compound & symmetry & case & method & remark & result \\
\hline
OH-functionalized Si(111) surface with one group bonded to each top-layer Si & - & band of the O-H stretch of OH bonded to Si (3 modes per cell) at the reacting site after the step O-H* + SiMe3(NMe2) → O-SiMe3* + HNMe2, cell area 1.2 nm² & r2SCAN+rVV10 & an idealized termination; the product may have lower forms & lower end of the band's harmonic frequency range 3749 cm^-1; ω$_{harm}$ (highest mode of the band) 3760 cm^-1 \\
amorphous form of InGaZnO$_{4}$ & - & O atom (bonded to 2 In and 2 Zn; to 2 In and 1 Zn without the defect; 2.60 Å from the defect) at an O vacancy holding two H (charge 0; as one H on metal and a hydroxyl; the missing O was bonded to 3 In; nearest metals In at 2.0 Å, In at 2.2 Å, In at 2.3 Å, Zn at 3.0 Å and In at 3.2 Å) & r²SCAN & such values missed their lab check; a learned potential made the glass; includes a lasting rearrangement of the glass & ¹⁷O quadrupolar coupling constant C_Q 2.76 MHz; electric-field-gradient (EFG) asymmetry η 0.57 \\
GaAs & F-43m & O on As's site at the Ga core of the Frank partial of vacancy type, Burgers vector 1/3⟨111⟩, line along ⟨110⟩, fault plane (111), lowest core structure found, one defect per 16.0 Å of line & HSE06 on r2SCAN geometries & the same calculation in r2SCAN missed its lab check in Si; includes the potential of a charged line, which depends on the cell & E$_{b}$ to the dislocation (E$_{b}$ > 0 attractive), E$_{F}$ − E$_{VBM}$ = 0.1 eV 0.95 eV; E$_{b}$ to the dislocation (E$_{b}$ > 0 attractive), E$_{F}$ − E$_{VBM}$ = 1.22 eV 1.50 eV \\
amorphous In-Ga oxide (In:Ga = 1:1) & - & O atom (bonded to 2 In and 2 Ga; 3.06 Å from the defect) at an O vacancy with one H 3.3 Å away (charge -1; as H on metal; the missing O was bonded to 1 In and 2 Ga; the metals nearest to the vacant site are In at 1.5 Å, Ga at 1.7 Å, Ga at 2.7 Å, Ga at 3.5 Å and In at 3.7 Å) & HSE06 on r2SCAN geometries & such values missed their lab check; a learned potential made the glass; metals trap two of the electrons, and in HSE06 such forms are almost never as stable as charge +1 & ¹⁷O quadrupolar coupling constant C_Q -2.57 MHz \\
Dy/Ta co-substituted anatase TiO$_{2}$ with 1 Dy and 1 Ta on the Ti sublattice per 16 f.u. & - & space group P1, fully optimized lattice, most stable atomic arrangement found, axes referred to ideal anatase with a ≤ b & DFT-LDA & not checked against measurements; includes local shifts around the defects & average polar shift of Ti in the a direction 0.001 Å; polar displacement parallel to b averaged over titanium sites 0.015 Å; avg. Ti polar shift ∥ c 0.002 Å \\
amorphous 3:2:1 indium-gallium-zinc oxide & - & Ga atom (bonded to 4 O; 3.04 Å from the defect) at an O vacancy (charge +2; the missing O was bonded to 1 In, 2 Ga and 1 Zn; nearest metals In at 2.3 Å, Ga at 2.3 Å, Ga at 2.4 Å, Zn at 2.9 Å and Ga at 3.0 Å) & r²SCAN & such values missed their lab check; a learned potential made the glass & C_Q(⁷¹Ga) 8.9 MHz; electric-field-gradient (EFG) asymmetry η 0.50 \\
Si dangling bond back-bonded to three Si atoms near the HfSiO$_{4}$/Si(001) interface & - & 0.6 Å into the Si from interface 1, the upper (001) face of Si against HfSiO4, total charge +1, reaction: Si-H + H in a bond of the channel → bare Si + H2 & HISS & one path at one site in one model; the H2 is bound to the site; the reactants have a lower arrangement; the same calculation in HSE06 missed its lab check & energy of the initial state with respect to a lone neutral dangling bond, a free H$_{2}$ molecule and a hole at the Si VBM -0.70 eV \\
the reaction CHCCHCC* → CCCHCC* + H* on Al/Co-terminated CoAl(110) precovered with 4.4 O per nm² & - & 0.91 nm² cell & harmonic transition-state theory on r2SCAN+rVV10//rev-vdW-DF2 & the same calculation in rev-vdW-DF2 missed its lab check on clean surfaces' barriers; the layer rearranges into a lower form than its reference; the energy of spin polarization is rev-vdW-DF2's; counts from the reactant's rearranged layer; the slab's lower magnetic state isn't used & log10 of the reverse rate coefficient in s⁻¹ per surface site at 300 °C, for unit coverages of the reacting species 3.7 \\